Computed values

Calculations on O_i in amorphous InGaZnO4 (at a site where it rests at charge 0 as a peroxide ion, with O bonded to Ga at 1.87 Å, Zn at 2.24 Å, and O bonded to Zn at 2.02 Å, Zn at 2.17 Å, In at 2.31 Å) with DD-PBE0 (remark: a learned potential made the glass; not checked against measurements, and a related check on crystals missed; a single hole may be bound too weakly; one site in one model; includes a lasting rearrangement of the glass) yield an effective correlation energy U of -0.69 eV.

With HISS, we obtain for missing N atom near the interface of an Al2SiO5 film on GaN(0001) (in GaN, 0.8 Å from interface 2 (GaN (000-1), N face, against Al2SiO5), 3 Ga + 1 Si neighbours) (remark: one site in one model; not converged with the cell's size; the same calculation in HSE06 missed its lab check) an effective correlation energy U (charge -2) of 0.25 eV.

With HISS, we obtain for N replacing O near the interface of an amorphous Al2O3 layer on amorphous InGaZnO4 (z = 1.4 Å into a-Al2O3 (z = 0 at interface 2), bonding neighbors: 3 Al) (remark: one site in one model; not converged with the cell's size; the same calculation in HSE06 missed its lab check) an effective correlation energy U (charge +1) of -0.80 eV.

Calculations on O_i near the a-HfO2/a-Al2O3 interface (3.2 Å into amorphous HfO2 from interface 2, bonded to 1 Al + 1 Hf + 1 O at charge +2 and to 1 Al + 2 Hf at charge -2) with TASK (remark: one site in one model; its depth differs with its charge; the same calculation in HSE06 missed its lab check) yield an effective correlation energy U (charge -1) of -0.55 eV.

With TASK, we obtain for O_i near the HfO2/GaN(0001) interface (4.4 Å into amorphous HfO2 from interface 2 (N face, (000-1), of GaN against HfO2), bonded to 3 Hf + 1 O at charge 0 and to 4 Hf at charge -2) (remark: one site in one model; includes a wider rearrangement of the stack; not converged with the cell's size; the same calculation in HSE06 missed its lab check) an effective correlation energy U (charge -1) of -1.08 eV.

Calculations on N replacing O near the interface of an amorphous HfO2 layer on amorphous InGa3Zn2O8 (z = 5.5 Å into a-HfO2 (z = 0 at interface 1), bonding neighbors: 4 Hf) with r2SCAN meta-GGA (remark: one site in one model; includes a wider rearrangement of the stack; not converged with the cell's size; the same calculation in HSE06 missed its lab check) yield an effective correlation energy U (charge +4) of 0.37 eV and an effective correlation energy U (charge +3) of -0.31 eV.

Calculations on interstitial H at the interface between SiO2 and Si0.75Ge0.25(001) strained to the Si lattice (0.6 Å from interface 1 in a-SiO2, bonded to 1 Si for q = +1 and to 1 Si for q = -1) with r2SCAN meta-GGA (remark: one site in one model; includes a wider rearrangement of the stack; its rebonding leaves an atom further out short of a bond; the same calculation in HSE06 missed its lab check) yield an effective correlation energy U (charge 0) of 0.45 eV.

Calculations on a Si vacancy near the SiO2/relaxed Si0.25Ge0.75(001) interface (Si0.25Ge0.75 side of interface 1, d = 2.4 Å, NN = 2 Ge + 2 Si) with HISS (remark: one site in one model; includes a wider rearrangement of the stack; not converged with the cell's size; the same calculation in HSE06 missed its lab check) yield an effective correlation energy U (charge -1) of 0.46 eV.

Calculations on a silicon vacancy (V_Si) in the vicinity of the Si(001)-Al2O3 interface (4.6 Å into the Si from interface 2, the lower (001) face of Si against Al2O3, at a site bonded to 4 Si) with HISS (remark: one site in one model; a nearby site is lower; a lower state of another sort isn't counted; not converged with the cell's size; the same calculation in HSE06 missed its lab check) yield an effective correlation energy U (charge -1) of 0.30 eV and an effective correlation energy U (charge -2) of 0.61 eV.

With TASK, we obtain for interstitial O near the monoclinic HfO2(001)/amorphous SiO2 interface (0.3 Å into the monoclinic HfO2 from interface 2, bonded to 2 O at charge +2, bonded to 2 Hf + 1 Si at charge -2) (remark: one site in one model; the defect moves or rebonds away from this site; its depth differs with its charge; the same calculation in HSE06 missed its lab check) an effective correlation energy U (charge +1) of 2.23 eV and an effective correlation energy U (charge 0) of 0.47 eV.

Calculations on H_i near the HfO2/GaAs(110) interface (1.7 Å into the amorphous HfO2 from interface 2, the lower (110) face of GaAs against HfO2, bonded to 1 O at charge +1, bonded to 1 Ga + 1 Hf at charge -1) with TASK (remark: one site in one model; the H stays a proton, with its electrons on the stack's own atoms; its depth differs with its charge; the same calculation in HSE06 missed its lab check) yield an effective correlation energy U (charge 0) of -1.94 eV.

Calculations on a vacant As site near the interface of Al2O3 with As-terminated GaAs(001) (interface 1 (Al2O3 on the upper As-terminated (001) face of GaAs), 0.7 Å into GaAs, bonded to 2 Al + 2 Ga) with HSE06 hybrid DFT (remark: one site in one model; includes a wider rearrangement of the stack; the defect moves or rebonds away from this site; the carrier is trapped on other atoms nearby; this method missed its lab check) yield an effective correlation energy U (charge -1) of 1.20 eV.

Calculations on interstitial O near the SiO2/4H-SiC interfaces on both polar faces (0.6 Å into the amorphous SiO2 from interface 2, the C face, (000-1), of 4H-SiC against SiO2, bonded to 1 C + 2 Si at charge +2, bonded to 2 Si at charge -2) with HISS (remark: one site in one model; the same calculation in HSE06 missed its lab check) yield an effective correlation energy U (charge 0) of 4.34 eV and an effective correlation energy U (charge -1) of -0.29 eV.

With TASK, we obtain for near-interface oxygen vacancy in a-La2O3/a-HfO2 (at a depth of 1.3 Å in amorphous HfO2 from interface 1, with 3 Hf and 1 La nearest neighbors) (remark: one site in one model; not converged with the cell's size; the same calculation in HSE06 missed its lab check) an effective correlation energy U (charge -1) of -0.04 eV.

Calculations on Zr-on-Si substitution near the interface between an orthorhombic Hf0.5Zr0.5O2(100) overlayer and amorphous SiO2 (z = 1.1 Å into a-SiO2 (z = 0 at interface 1), bonding neighbors: 4 O) with r2SCAN meta-GGA (remark: one site in one model; the same calculation in HSE06 missed its lab check) yield an effective correlation energy U (charge 0) of 4.58 eV.

With r2SCAN meta-GGA, we obtain for an Al vacancy near the interface of Si3N4 on the polar faces of Al0.25Ga0.75N (5.8 Å into the Al0.25Ga0.75N from interface 1, the metal face, (0001), of Al0.25Ga0.75N against Si3N4, at a site bonded to 4 N) (remark: one site in one model; the defect moves or rebonds away from this site; the same calculation in HSE06 missed its lab check) an effective correlation energy U (charge +2) of -0.14 eV, an effective correlation energy U (charge +1) of -0.40 eV and an effective correlation energy U (charge 0) of 1.04 eV.

With TASK, we obtain for a germanium vacancy (V_Ge) in the vicinity of the Ge(001)-HfO2 interface (4-fold Ge-coordinated site in Ge, 3.2 Å away from interface 1, where the upper Ge(001) face meets HfO2) (remark: one site in one model; includes a wider rearrangement of the stack; an unsure charge correction; the same calculation in HSE06 missed its lab check) an effective correlation energy U (charge +3) of 0.21 eV, an effective correlation energy U (charge +2) of 0.56 eV and an effective correlation energy U (charge +1) of 0.17 eV.

With r2SCAN meta-GGA, we obtain for O_i in a-In-Zn-O (In:Zn = 5:1) (where, in charge state 0, a peroxide bond joins an O with 2.13 and 2.21 Å bonds to In and an O with 2.14, 2.33 and 2.63 Å bonds to In) (remark: a learned potential made the glass; not checked against measurements, and a related check on crystals missed; a single hole may be bound too weakly; one site in one model; includes a lasting rearrangement of the glass) an effective correlation energy U of -0.52 eV.

With HISS, we obtain for a P-site vacancy close to the Al2O3/InP(001) interface (In-terminated substrate) (8.0 Å deep in InP, measured from interface 1 (upper cation-terminated (001) face of InP against Al2O3), 4 In neighbours) (remark: one site in one model; the same calculation in HSE06 missed its lab check) an effective correlation energy U (charge 0) of -0.10 eV.

With r2SCAN meta-GGA, we obtain for interstitial O near the interface of amorphous Al2O3 on amorphous In3GaZn2O8 (2.2 Å into the amorphous Al2O3 from interface 1, bonded to 1 Al + 1 In + 1 O at charge +2, bonded to 2 Al + 1 In at charge -2) (remark: one site in one model; not converged with the cell's size; the same calculation in HSE06 missed its lab check) an effective correlation energy U (charge 0) of 0.62 eV.

With HISS, we obtain for interstitial H near the interface of ZrO2/SiO2 on Si(001) (0.4 Å into the amorphous ZrO2 from interface 2, the first interface of SiO2 with ZrO2, bonded to 1 O at charge +1, bonded to 2 Zr at charge -1) (remark: one site in one model; includes a wider rearrangement of the stack; the H stays a proton, with its electrons on the stack's own atoms; its depth differs with its charge; the same calculation in HSE06 missed its lab check) an effective correlation energy U (charge 0) of -2.22 eV.

Calculations on a vacancy on the Ga site near the interface of SiO2 and GaN (1-100) (in GaN, 3.4 Å from interface 2, bonded to 4 N atoms) with HSE06 hybrid DFT (remark: one site in one model; a broken-symmetry spin state; this method missed its lab check) yield an effective correlation energy U (charge 0) of 0.78 eV.

With r2SCAN meta-GGA, we obtain for an In-vacancy defect near the interface of pseudomorphically strained In0.5Ga0.5As on InP(001) (in In0.5Ga0.5As, 5.1 Å from interface 1, bonded to 4 As atoms) (remark: one site in one model; the same calculation in HSE06 missed its lab check) an effective correlation energy U (charge -2) of 0.23 eV.

Calculations on O_i near the a-HfO2/a-In2O3 interface (layer: amorphous In2O3, distance from interface 1: 1.4 Å, bonded atoms: 2 In + 1 O (charge +2), 4 In (charge -2)) with HISS (remark: one site in one model; not converged with the cell's size; the same calculation in HSE06 missed its lab check) yield an effective correlation energy U (charge -1) of -1.26 eV.

With TASK, we obtain for a Si vacancy near the Al2O3/4H-SiC(0001) interface (Si-terminated (0001) 4H-SiC/Al2O3 interface 1, site 3.3 Å from it on the 4H-SiC side, bonded to 4 C) (remark: one site in one model; the same calculation in HSE06 missed its lab check) an effective correlation energy U (charge -2) of 0.50 eV and an effective correlation energy U (charge -3) of 0.57 eV.

Calculations on O_i in a-In-Zn-O (In:Zn = 1:3) (where, in charge state 0, a peroxide bond joins an O lying 1.98 and 2.00 Å from two Zn atoms to an O lying 1.99 Å from Zn and 2.14 Å from In) with HSE06 hybrid DFT (remark: a learned potential made the glass; not checked against measurements, and a related check on crystals missed; a single hole may be bound too weakly; one site in one model; includes a lasting rearrangement of the glass) yield an effective correlation energy U of -1.06 eV.

With TASK, we obtain for Ga_i near the a-Al2O3/a-InGaZn4O7 interface (4.7 Å into the amorphous Al2O3 from interface 1, bonded to 5 O at charge +3, bonded to 1 Al + 2 O at charge +1) (remark: one site in one model; not converged with the cell's size; the same calculation in HSE06 missed its lab check) an effective correlation energy U (charge +2) of -0.90 eV.

With HSE06 hybrid DFT, we obtain for a Si vacancy near the SiO2/relaxed Si0.5Ge0.5(001) interface (0.8 Å into the Si0.5Ge0.5 from interface 2, at a site bonded to 1 Ge + 2 O + 1 Si) (remark: one site in one model; the defect moves or rebonds away from this site; includes a wider rearrangement of the stack; this method missed its lab check) an effective correlation energy U (charge 0) of 0.49 eV.

Calculations on a Ge vacancy near the interface of pseudomorphic Si on Si0.75Ge0.25(001) (in Si0.75Ge0.25, 2.1 Å from interface 1, bonded to 4 Si atoms) with HSE06 hybrid DFT (remark: one site in one model; a nearby site is lower; a lower state of another sort isn't counted; this method missed its lab check) yield an effective correlation energy U (charge +1) of 0.19 eV, an effective correlation energy U (charge 0) of 0.44 eV and an effective correlation energy U (charge -1) of 0.16 eV.

With r2SCAN meta-GGA, we obtain for interstitial H near the Ge(110)/GeO2 interface (0.9 Å from interface 2 in a-GeO2, bonded to 1 O for q = +1 and to 1 O for q = -1) (remark: one site in one model; includes a wider rearrangement of the stack; the H stays a proton, with its electrons on the stack's own atoms; the same calculation in HSE06 missed its lab check) an effective correlation energy U (charge 0) of -0.36 eV.

With HISS, we obtain for a Ga-site vacancy close to the interface of SiO2 on the polar Al0.25Ga0.75N faces (5.8 Å into the Al0.25Ga0.75N from interface 1, the metal face, (0001), of Al0.25Ga0.75N against SiO2, site bonded to 4 N) (remark: one site in one model; not converged with the cell's size; an unsure charge correction; the same calculation in HSE06 missed its lab check) an effective correlation energy U (charge -1) of 0.47 eV and an effective correlation energy U (charge -2) of 0.37 eV.

With HISS, we obtain for interstitial H near the interfaces of the Si(001)/SiO2/Hf0.5Zr0.5O2 stack (2.3 Angstrom into the amorphous Hf0.5Zr0.5O2 layer from interface 2, the first SiO2–Hf0.5Zr0.5O2 interface, bonded to 1 O at charge +1, to 2 Hf at charge -1) (remark: one site in one model; includes a wider rearrangement of the stack; the H stays a proton, with its electrons on the stack's own atoms; not converged with the cell's size; the same calculation in HSE06 missed its lab check) an effective correlation energy U (charge 0) of -1.71 eV.